Simulation summary

Ga2NP (P3m1), neutral native N interstitial, 36-atom cell, chemical potentials of the pure elements; PET-MAD-S 1.6 (machine-learned potential); defect formation enthalpy ΔH_f 2.21 eV
ordered In0.4Al0.6As0.2Sb0.8 (Cm), neutral antisite Sb on the Al sublattice (site 2 of 3), 30-atom cell, chemical potentials of the pure elements; SevenNet-l3i5 (machine-learned potential); defect formation enthalpy ΔH_f 1.36 eV
Ca2AuAs (Immm), neutral antisite Au on the Ca sublattice, -3% biaxial strain in the (110) plane of the ordered structure, 32-atom supercell, referenced to the pure elements; DFT-PBE (remark: doubtful: it includes the strain energy of another functional's geometry); defect formation enthalpy ΔH_f 1.93 eV
KH2N (P21/m), neutral H vacancy, 32-atom cell, chemical potentials of the pure elements; DFT-PBEsol (remark: doubtful: it includes the strain energy of another functional's geometry); defect formation enthalpy ΔH_f 2.56 eV
triclinic CaGe2O5, neutral O vacancy (site 5 of 5), 32-atom cell, chemical potentials of the pure elements; DFT (LDA) (remark: doubtful: it includes the strain energy of another functional's geometry); defect formation enthalpy ΔH_f 4.35 eV
bct In, neutral In vacancy, 27-atom cell, chemical potentials of the pure elements; AM05 (remark: doubtful: it includes the strain energy of another functional's geometry); defect formation enthalpy ΔH_f 0.63 eV; vs measured: In (I4/mmm): vacancy formation energy = 0.54 eV (positron annihilation angular correlation)
cubic CeO2, neutral native O interstitial, Ce-rich environment, 24 atoms per supercell; DFT-r2SCAN (remark: doubtful: it includes the strain energy of another functional's geometry); defect formation enthalpy ΔH_f 7.34 eV
MoRu (P-6m2), neutral Ru vacancy, Mo-rich environment, 36 atoms per supercell; SevenNet-l3i5 (machine-learned potential); defect formation enthalpy ΔH_f 2.11 eV
Ta5NbN6 (P-6), neutral N vacancy, 36-atom cell, from the pure elements; PET-MAD-S 1.6 (machine-learned potential); defect formation enthalpy ΔH_f 2.80 eV
CdHgZn2S4 (P3m1), neutral Cd-on-Hg antisite, 32-atom cell, from the pure elements; optB88-vdW (remark: doubtful: it includes the strain energy of another functional's geometry); defect formation enthalpy ΔH_f -1.20 eV
CsOs2O6 (I41/amd), neutral Cs vacancy, 36-atom cell, from the pure elements; MACE-MPA-0 (machine-learned potential); defect formation enthalpy ΔH_f 3.14 eV
Zr2PdNiSn2 (R3m), neutral H interstitial defect, 24-atom cell, chemical potentials of the pure elements; DFT (LDA) (remark: doubtful: it includes the strain energy of another functional's geometry); defect formation enthalpy ΔH_f 0.18 eV
Bi2O2Se (I4/mmm), neutral Se vacancy, 25-atom cell, chemical potentials of the pure elements; PET-OMat-S (machine-learned potential); defect formation enthalpy ΔH_f 2.26 eV
MgZn2O3 (C2/m), neutral Zn vacancy (site 2 of 2), 24-atom cell, chemical potentials of the pure elements; MACE-MPA-0 (machine-learned potential); defect formation enthalpy ΔH_f 3.55 eV
Ge3Si7 (C2), neutral Si vacancy (site 3 of 4), 40-atom cell, Ge-rich; MACE-MPA-0 (machine-learned potential); defect formation enthalpy ΔH_f 2.36 eV
AlTaO4 (P2/c), neutral O vacancy (next to 1 Al and 2 Ta), 24-atom cell, chemical potentials of the pure elements; MACE-MPA-0 (machine-learned potential); defect formation enthalpy ΔH_f 5.69 eV